Computed values

Formula & Method & Remark & Result \\
\hline
interstitial hydrogen in amorphous InGaZnO$_4$ quenched at 3 K/ps & HSE06 & a learned potential made the glass; not checked against measurements; the RPA puts such levels lower in energy; some of its traps are shallow in r2SCAN, and may ionise in a larger cell & σ of ε(+1/-1) over sites 0.18 eV; σ of ε(+1/-1) over sites, after any downhill hop at each charge 0.18 eV \\
interstitial H in amorphous In-Ga oxide (In:Ga = 2:1) & HSE06 (relaxed in HSE06) & a learned potential made the glass; not checked against measurements; the RPA puts such levels lower in energy & RMS deviation of the transition level E(+1/-1) from its site average (only the hydride considered at q = -1) 0.21 eV \\